Computed values

According to r2SCAN+SOC, In-site Sn (Sn_In) in Pt7In (Fm-3m) (1 out of 4) has a near-Fermi-level density of states (DOS, window half-width ≈ 0.4 eV) of 0.935 states/eV per atom.
At the r2SCAN level, the (100) surface of RbIO3 (Pmn21) (12.6 Å film) shows an ionization energy of 6.28 eV.
According to HSE06, a (110) slab of V5MoMn4 (P4/mmm) (d_slab = 8.1 Å) has a near-Fermi-level density of states (DOS, window half-width ≈ 0.2 eV) of 0.517 states/eV per atom.
At the PBEsol level, In4AlGaF12 (C2/m) (remark: doubtful: the cell and its end members may not have kept one structure) shows a ΔE_mix vs. C2/m In2AlF6 and C2/m In2GaF6 of -0.250 meV/atom.
At the HSE12s level, a (11-20) slab of BeZn2Se2Te (P3m1) (d_slab = 4.0 Å) shows a theoretical energy gap of 3.68 eV.
According to optB88-vdW, a sheet of Sn4GeSSe9 (Cm) (2 layers) (remark: doubtful) has an electron affinity (EA) of 5.55 eV.
At the r2SCAN level, a neutral Sb vacancy (site 2 of 4) in a sheet of Sb4Se3Te3 (20-atom cell, from the pure elements) shows a ΔE_f of 1.78 eV.
According to PBEsol, a (010) slab of Ir3Zn2Ga (Cmmm) (d_slab = 6.4 Å) has a work function φ of 5.09 eV.
At the HSE06 level, a neutral S monovacancy (V_S) (site 4 of 7) in CdZn7S7Se (P3m1) (48 atoms per supercell) shows an average outward breathing displacement of the defect's nearest neighbours of -0.257 Å and a largest displacement of a host atom of 0.524 Å.
According to HSE06, a (001) slab of Au8AgIn2 (Immm) (d_slab = 11.8 Å) (remark: doubtful) has a work function φ of 4.46 eV.
According to r2SCAN, RuPdAs (F-43m) has a bulk modulus B of 192 GPa.
According to MACE-MPA-0 (machine-learned potential), AuSnBi (R3) has a shear modulus (VRH average) of 7.61 GPa, an isotropic Young's modulus in the Voigt–Reuss–Hill (VRH) scheme of 21.57 GPa, a C11 of 50.02 GPa, a C12 of 40.12 GPa, a C13 of 38.84 GPa and a C33 of 58.03 GPa.
At the LDA level, a neutral Si-on-Ge antisite in GeSi8C (Cm) (60-atom cell, from the pure elements) (remark: doubtful: it includes the strain energy of another functional's geometry) shows a ΔE_f of -0.03 eV.
According to r2SCAN+SOC, the (110) surface of TaAu5 (P4/mmm) (8.2 Å film) (remark: doubtful: it includes the strain energy of another functional's geometry) has a surface energy of 1.43 J m⁻².
At the PBEsol level, Sr2CdAl7 (P-4m2) shows an average volume per atom of 22.1 Å³ per atom.
At the BEEF-vdW level, Sc3Pt2Sn3 (P31m) shows a near-Fermi-level density of states (DOS, window half-width ≈ 0.4 eV) of 0.481 states/eV per atom.
At the HSE06 level, a (110) film of Ca5ZnIn4 (about 8 Å thick, with Cd for the outermost In) (remark: doubtful) shows a near-Fermi-level density of states (DOS, window half-width ≈ 0.2 eV) of 0.606 states/eV per atom.
According to r2SCAN, a (11-20) slab of TlSbTeO6 (P312) (d_slab = 10.6 Å) has an electron affinity (EA) of 4.83 eV.
According to PBEsol, a (110) slab of NiCuZnAl (F-43m) (d_slab = 4.1 Å) has a surface energy of 1.55 J m⁻².
According to r2SCAN, Zr-site In (In_Zr) (15-fold site) in Mn5Si3-type Zr5Si3 (P6_3/mcm) (1 out of 20) has a ΔE_sub of 1.95 eV.
At the HSE06 level, a (110) slab of Ta4Nb2C5 (C2/m) (d_slab = 13.5 Å) (remark: doubtful: it includes the strain energy of another functional's geometry) shows a surface energy of 3.06 J m⁻².
According to LDA, a (100) slab of NbRhAs2 (Pnma) (d_slab = 8.5 Å) has a near-Fermi-level density of states (DOS, window half-width ≈ 0.2 eV) of 0.703 states/eV per atom.
According to HSE06, a (100) slab of CsRbH2Cl4 (I422) (d_slab = 10.7 Å) has a theoretical smallest direct gap of 6.371 eV.
According to vdW-DF-cx, a (001) slab of Ni2HfSi (Pmma) (d_slab = 18.1 Å) has a near-Fermi-level density of states (DOS, window half-width ≈ 0.2 eV) of 0.686 states/eV per atom.